Calculated properties

[DFT (PBEsol)] AuCoTh (P63/mmc) (remark: doubtful: the cell and its end members may not have kept one structure): energy of mixing from ThAu2 and ThCo2 in the P6/mmm structure = 185.8 meV/atom
[PET-OMat-S (machine-learned potential)] Au3CoTh2 (P-6m2) (remark: doubtful: the cell and its end members may not have kept one structure): energy of mixing from ThAu2 and ThCo2 in the P6/mmm structure = 128.4 meV/atom